First-principles data

adsorbate-free Ta(110), reaction InMe3 → InMe2* + Me* (dissociative adsorption), cell cross-section 1.23 nm² parallel to the surface by RPBE//r²SCAN+rVV10 (remark: r2SCAN+rVV10 missed its lab check on barriers) => activation energy from the adsorbed state 0.01 eV, transition-state energy relative to the separated reactants -0.91 eV, reverse barrier 0.90 eV
amorphous SiO2 with a surface OH density of 4.1 nm⁻², reaction O-H* + O-As(NMe2)2* → (O)2As(NMe2)* + HNMe2 (later ligand exchange; following O-H* + As(NMe2)3 → O-As(NMe2)2* + HNMe2; the grafted As is bonded to one O of the surface), calculated in a cell of 1.45 square nanometers by HSE06-D3(BJ)//r²SCAN+rVV10 (remark: r2SCAN+rVV10 missed its lab check on barriers; a lower path may exist; one patch of a glass that a learned potential made; the saddle covers only part of the step) => Ea 1.03 eV, reverse energy barrier from the product state before desorption 0.71 eV
amorphous Si2N2O surface with 1.7 NH2/nm², 3.4 OH/nm² and 3.4 NH/nm², etch step (*O)Si(OH)3 + H2O(g) → *OH + Si(OH)4(g) (H2O breaking the last Si-O back bond; once the site has reacted with 2 H2O), Si site, reactant r(Si-O) = 1.62, 1.62, 1.63, 1.63 Å, rupture of the 1.62 Å bond, A_cell = 1.18 nm² by r²SCAN+rVV10 (remark: this method missed its lab check on barriers; its edge-sharing tetrahedra may be unusually reactive; one patch of a glass that a learned potential made; one site of one small amorphous model; the surface is metastable, as it has a lower form) => activation energy from the adsorbed state 1.50 eV, transition-state energy relative to the separated reactants 0.89 eV, backward activation energy Ea,b (adsorbed products as reference) 1.10 eV
(0001) surface of InN, hydrogen-terminated away from the reaction site, reaction OH* + H* → O* + H2(g) (elimination from an adsorbed fragment; the group's H leaves with the other site's H) at two neighbouring top atoms (In-OH and In-H), fractional H surface coverage 0.75, slab supercell with 1.30 nm² surface area per side by HSE06-D3(BJ)//r²SCAN+rVV10 (remark: not checked against measurements; the surface rearranged as it relaxed) => Ea 1.47 eV, energy barrier of the reverse surface reaction, from adsorbed products 0.37 eV
bare InAs(110), reaction MeOH → OMe* + H* (dissociative adsorption), 1.57 nm² cell by RPBE//r²SCAN+rVV10 (remark: r2SCAN+rVV10 missed its lab check on barriers) => activation energy from the adsorbed state 1.45 eV, transition-state energy relative to the separated reactants 1.13 eV, reverse barrier 0.38 eV
2×1-reconstructed Ge(001), otherwise H-terminated, reaction F* + H* → HF(g) (recombinative desorption) at the two atoms of one dimer (Ge-F and Ge-H), cell cross-section 2.56 nm² parallel to the surface by RPBE//r²SCAN+rVV10 (remark: r2SCAN+rVV10 missed its lab check on barriers) => Ea 1.61 eV, energy barrier of the reverse surface reaction, from adsorbed products 0.47 eV
(100) surface of Si0.5Ge0.5 in the 2×1 reconstruction with one H at each end of every dimer, etch step (*Ge)(*GeH)(*Si)SiH → the surface without it + SiH2(g) (SiH2 leaving, with its neighbour's H), at the Si that starts bonded to H at 1.49, Si at 2.36, Ge at 2.40 and Ge at 2.45 Å, whose 2.40 Å bond breaks, whose 2.36 Å bond breaks, whose 2.45 Å bond breaks, 1.22 nm² cell by RPBE//r²SCAN+rVV10 (remark: r2SCAN+rVV10 missed its lab check on barriers; for the first to leave a perfect terrace; one random arrangement of the alloy; the products lie above the transition state; the saddle covers only part of the step) => Ea 1.17 eV
β-Si3N4(0001) with 6.0 NH2 and 6.0 NH per nm², reaction N-H* + N-Zr(C5H5)(NMe2)2* → (N)2Zr(C5H5)(NMe2)* + HNMe2 (later ligand exchange; following N-H* + ZrCp(NMe2)3 → N-Zr(C5H5)(NMe2)2* + HNMe2; the grafted Zr is bonded to one NH of the surface), 1.50 nm² cell by HSE06-D3(BJ)//r²SCAN+rVV10 with a ωB97M-V cluster correction (remark: r2SCAN+rVV10 missed its lab check on barriers; may be largely strain) => Ea 0.87 eV, reverse energy barrier from the product state before desorption 1.00 eV
O-covered Ru(10-10) (1.1 O atoms per nm² on the terrace), etch step *RuO3 + *O → RuO4(g) (the Ru is an adatom, and takes O from the terrace), simulation cell with a 0.92 nm² cross-section parallel to the surface by RPBE//r²SCAN+rVV10 (remark: not checked against measurements; a higher saddle may lie on the way; its electronic state is in doubt; r2SCAN+rVV10's magnetism here may be an artefact; the saddle may be that of another motion) => Ea 0.60 eV, transition-state energy relative to the adsorbed products 0.49 eV, overall barrier height with desorption, max(Ej − Ei) for state j after state i 5.29 eV
bare rutile SnO2(110), reaction Hf(NMe2)4 → Hf(NMe2)3* + NMe2* (dissociative adsorption), 1.29 nm² cell by rev-vdW-DF2//r²SCAN+rVV10 (remark: r2SCAN+rVV10 missed its lab check on barriers; a higher saddle may lie on the way; an electron probably moves on adsorption; charge probably enters the slab's conduction band, so it's sensitive to the k-mesh and method; its electronic state is in doubt; sensitive to the slab's thickness; the saddle covers only a later part of the step; the surface has already gained unpaired spins) => activation energy from the adsorbed state 0.77 eV
amorphous InGaZnO4 with a surface OH density of 6.9 nm⁻², reaction O-H* + Sn(OMe)4 → O-Sn(OMe)3* + MeOH (first ligand exchange), calculated in a cell of 1.16 square nanometers by rev-vdW-DF2//r²SCAN+rVV10 (remark: r2SCAN+rVV10 missed its lab check on barriers; one patch of a glass that a learned potential made) => activation energy from the adsorbed state 0.45 eV, transition-state energy relative to the separated reactants -2.14 eV, reverse energy barrier from the product state before desorption 0.24 eV, overall kinetic barrier (largest E_later − E_earlier over all pairs of states, counting desorption) 1.05 eV
NH2/H-terminated AlN(10-10) (one NH2 per surface Al, one H per surface N), etch step *Al + *NH + HF(g) + HF(g) → *Al-F + *NH-H + HF(g) (HF splitting its H-F bond over Al and NH, with a second HF as the proton's relay), computational cell spanning 0.93 nm² in the surface plane by r²SCAN+rVV10 (remark: not checked against measurements; a higher saddle may lie on the way; other bonds change too; the saddle covers only a later part of the step) => activation energy barrier with the start of the path taken as zero 0.56 eV, transition-state energy relative to the separated reactants -1.66 eV, overall barrier height (greatest energy of any state above any preceding one, desorption steps included) 1.44 eV
amorphous GeO2 network, reaction Ge-O + HBr → Ge-Br + H-O of one molecule with one Ge-O bond, for the bond that gave the lowest TS in the search by r²SCAN on r²SCAN+rVV10 geometries (remark: barely checked against measurements; a learned potential made the glass; probably about 0.2 eV too low, to judge by coupled cluster on molecules; the attacked bond doesn't fully break; a higher saddle may lie on the way) => E_act with respect to the molecule's most favorable state next to the bond 0.15 eV
hydroxylated wurtzite ZnO(10-10), with 3.0 terminal OH, 3.0 bridging OH and 3.0 H2O per nm², etch step *Zn + *OH + HBr(g) → *Zn-Br + H2O(g) (HBr turning OH into H2O), computational cell spanning 1.34 nm² in the surface plane by r²SCAN+rVV10 (remark: not checked against measurements; no saddle was found) => activation energy barrier with the start of the path taken as zero 0.00 eV, overall barrier height (greatest energy of any state above any preceding one, desorption steps included) 0.56 eV
Si(100)-(2×1), with one H on each dimer atom, reaction Si-H* + BEt3 → Si-BEt2* + C2H6 (ligand exchange on a hydrogen-ended surface), 1.18 nm² cell by HSE06-D3(BJ)//r²SCAN+rVV10 with a CCSD(T) cluster correction (remark: not checked against measurements) => activation energy from the adsorbed state 1.07 eV, transition-state energy relative to the separated reactants 0.52 eV, reverse energy barrier from the product state before desorption 1.06 eV, overall kinetic barrier (largest E_later − E_earlier over all pairs of states, counting desorption) 1.07 eV
clean monoclinic ZrO2(-111), reaction ZnEt2 → ZnEt* + Et* (dissociative adsorption), calculated in a cell of 1.33 square nanometers by HSE06-D3(BJ)//r²SCAN+rVV10 (remark: r2SCAN+rVV10 missed its lab check on barriers; a lower path may exist; the saddle may be that of another motion) => activation energy from the adsorbed state 0.65 eV, transition-state energy relative to the separated reactants -1.02 eV, reverse barrier 0.08 eV, overall energy barrier (largest rise from any state to a subsequent one) 0.65 eV
adsorbate-free Al(111), reaction Pt(MeCp)Me3 → Pt(MeCp)Me2* + Me* (dissociative adsorption), cell cross-section 1.10 nm² parallel to the surface by RPBE//r²SCAN+rVV10 (remark: r2SCAN+rVV10 missed its lab check on barriers; a barrierless path may exist; a higher saddle may lie on the way; a lower path may exist) => activation energy from the adsorbed state 0.15 eV, transition-state energy relative to the separated reactants 0.65 eV, overall energy barrier (largest rise from any state to a later one) 0.65 eV
amorphous HfO2 with 6.7 OH/nm², reaction O-H* + TaCl5 → O-TaCl4* + HCl (first ligand exchange), cell cross-section 1.19 nm² parallel to the surface by HSE06-D3(BJ)//r²SCAN+rVV10 (remark: r2SCAN+rVV10 missed its lab check on barriers; a higher saddle may lie on the way; one patch of a glass that a learned potential made; the saddle covers only a later part of the step; the saddle may be that of another motion) => kinetic barrier, largest minimum-to-TS energy rise 0.61 eV, transition-state energy relative to the separated reactants -2.10 eV, overall kinetic barrier for reaction and desorption (largest cumulative climb between any state and a later one) 0.61 eV
fluorinated α-Al2O3(0001) with 10.2×10¹⁴ F/cm², ligand transfer F* + B(CH3)3 → CH3* + BF(CH3)2, which hands CH3 to a top Al atom (originally bonded to 2 O and 2 F), simulation cell with a 1.37 nm² cross-section parallel to the surface by HSE06-D3(BJ)//r²SCAN+rVV10 (remark: r2SCAN+rVV10 missed its lab check on barriers; the starting site has a lower form) => activation energy from the adsorbed state 0.35 eV, transition-state energy relative to the separated reactants 0.01 eV, transition-state energy relative to the adsorbed products 0.22 eV
(0001)-oriented 4H-SiC in which every outermost silicon atom carries one hydrogen atom, etch step (*C)3Si• + CF3I(g) → (*C)3SiI + CF3(g) (the dangling bond taking I from CF3I), computational cell spanning 0.98 nm² in the surface plane by r²SCAN+rVV10 (remark: this method missed its lab check on barriers; no saddle was found; on the hexagonally stacked one of this polytype's two terraces; semilocal DFT tends to lower or remove radicals' barriers) => activation energy barrier with the start of the path taken as zero 0.00 eV, overall barrier height (greatest energy of any state above any preceding one, desorption steps included) 0.09 eV
clean monoclinic WO3(001) surface, etch step COF2(g) → COF (on 1 O) + F (on 1 W) (COF2 breaking its C-F bond), simulation cell with a 1.08 nm² cross-section parallel to the surface by RPBE//r²SCAN+rVV10 (remark: not checked against measurements) => activation energy from the adsorbed state 1.20 eV, transition-state energy relative to the separated reactants 1.35 eV, reverse barrier 0.88 eV, overall barrier (largest rise from any state to a later one) 1.35 eV
amorphous SiOₓ with x = 1.75 (modelled as Si40O70), reaction Si-Si + NH3 → Si-NH2 + H-Si of one molecule with one Si-Si bond, at the bond with the lowest transition state found by r²SCAN on r²SCAN+rVV10 geometries (remark: barely checked against measurements; the glass is a bond-switching model; probably about 0.2 eV too low, to judge by coupled cluster on molecules) => E_act with respect to the molecule's most favorable state next to the bond 2.02 eV
bare Nb(110), etch step CF4(g) → CF (on 3 Nb) + 3 F (each on 3 Nb) (CF4 breaking its C-F bond), 1.23 nm² cell by rev-vdW-DF2//r²SCAN+rVV10 (remark: not checked against measurements) => activation energy from the adsorbed state 0.84 eV, transition-state energy relative to the separated reactants 0.72 eV, reverse barrier 7.54 eV, overall barrier (largest rise from any state to a later one) 0.84 eV
otherwise clean AlAs(110), reaction AsH2* → AsH* + H* (decomposition of an adsorbed fragment; the group's H moves to a surface As atom that is three or more bonds from its site) at two bonded surface atoms (Al-AsH2 and As-H), 1.36 nm² cell by HSE06-D3(BJ)//r²SCAN+rVV10 (remark: r2SCAN+rVV10 missed its lab check on barriers; a lower path may exist) => Ea 1.42 eV, reverse barrier 0.49 eV
hydroxylated β-Ga2O3(010) with 5.8 terminal and 5.8 bridging OH/nm², reaction O-H* + In(NMe2)3 → O-In(NMe2)2* + HNMe2 (first ligand exchange), cell cross-section 1.37 nm² parallel to the surface by HSE06-D3(BJ)//r²SCAN+rVV10 (remark: r2SCAN+rVV10 missed its lab check on barriers; a barrierless path may exist; a more strongly bound state lies off this path) => activation energy from the adsorbed state 0.34 eV
LiF(100), ligand transfer F* + SiHCl3 → Cl* + SiHFCl2, which hands Cl to a top Li atom (originally bonded to 5 F), 1.18 nm² cell by ωB97M-V//r²SCAN+rVV10 (remark: r2SCAN+rVV10 missed its lab check on barriers; the saddle may be that of another motion) => activation energy from the adsorbed state 0.82 eV, transition-state energy relative to the separated reactants 0.45 eV, transition-state energy relative to the adsorbed products 1.11 eV, overall barrier height with desorption, max(Ej − Ei) for state j after state i 0.82 eV
CuCl(110), ligand transfer Cl* + Hdmae → dmae* + HCl (dmae = 2-dimethylaminoethoxide), which hands dmae to a top Cu atom (originally bonded to 3 Cl), 1.60 nm² cell by r²SCAN+rVV10 (remark: this method missed its lab check on barriers; a bond has opened before the start, over an unknown barrier; a lower path may exist; other bonds change too; the saddle may be that of another motion; the whole slab distorted, so it may not be the real surface) => activation energy from the adsorbed state 1.79 eV
fluorinated bixbyite In2O3(111), F areal density 3.4 × 10¹⁴ cm⁻², ligand transfer F* + SiBr4 → Br* + SiFBr3, which hands Br to a top In atom (originally bonded to 3 O and 3 F), simulation cell with a 1.78 nm² cross-section parallel to the surface by HSE06-D3(BJ)//r²SCAN+rVV10 (remark: r2SCAN+rVV10 missed its lab check on barriers; a higher saddle may lie on the way; a lower path may exist; the barrier may be largely the molecule's release from another site; the reagent may bind far more strongly at the surface's O) => activation energy from the adsorbed state 1.18 eV, overall barrier height with desorption, max(Ej − Ei) for state j after state i 1.18 eV
2×1-reconstructed Ge(001), otherwise H-terminated, reaction H* + Cl* → HCl(g) (recombinative desorption) at neighbouring atoms of two dimers in one row (Ge-H and Sn-Cl), cell cross-section 2.56 nm² parallel to the surface by r²SCAN+rVV10 (remark: this method missed its lab check on barriers; no saddle was found) => Ea 2.15 eV